Computed values

When a scandium-on-hafnium substitution neighboring an yttrium-on-hafnium substitution (Sc_Hf–Y_Hf) in m-HfO₂ is calculated with HSE06 (remark: the host may rearrange around Sc_Hf–Y_Hf(+1); the host may rearrange around Sc_Hf(+1)), the binding energy for Sc_Hf⁺¹ + Y_Hf⁰ -> (Sc_Hf–Y_Hf)⁺¹ (positive means attraction) is 1.26 eV. We ran HSE06 on a chlorine-on-oxygen substitution neighboring a nitrogen-on-oxygen substitution (Cl_O–N_O) in monoclinic O₂Zr (remark: Cl_O–N_O(+5) may not be converged) and found that its binding energy for Cl_O⁺¹ + N_O⁺⁴ -> (Cl_O–N_O)⁺⁵ (positive means attraction) is 0.05 eV. When an arsenic-on-silicon substitution neighboring a vacant oxygen site (As_Si–Va_O) in α-quartz O₂Si is calculated with HSE06 (remark: the host may rearrange around As_Si–v_O(+1)), the binding energy for Fermi level in the middle of the gap (positive means attraction) is 2.75 eV. We ran r2SCAN on C on Al's site next to Ca on Al's site in alpha-Al2O3 in R-3c (remark: the host may rearrange around C_Al–Ca_Al(+2)) and found that its binding energy for C_Al⁺¹ + Ca_Al⁺¹ -> (C_Al–Ca_Al)⁺² (positive means attraction) is 1.03 eV. When a scandium-on-aluminum substitution neighboring the nitrogen self-interstitial (Sc_Al–Nᵢ) in 2H-AlN is calculated with r2SCAN, the binding energy for Sc_Al⁰ + Nᵢ⁺² -> (Sc_Al–Nᵢ)⁺² (positive means attraction) is 0.14 eV, the binding energy for Sc_Al⁰ + Nᵢ⁺¹ -> (Sc_Al–Nᵢ)⁺¹ (positive means attraction) is 0.11 eV, the binding energy for Sc_Al⁰ + Nᵢ⁰ -> (Sc_Al–Nᵢ)⁰ (positive means attraction) is 0.61 eV, the binding energy for Sc_Al⁰ + Nᵢ⁻¹ -> (Sc_Al–Nᵢ)⁻¹ (positive means attraction) is 0.68 eV and the binding energy for Sc_Al⁰ + Nᵢ⁻³ -> (Sc_Al–Nᵢ)⁻³ (positive means attraction) is 0.89 eV.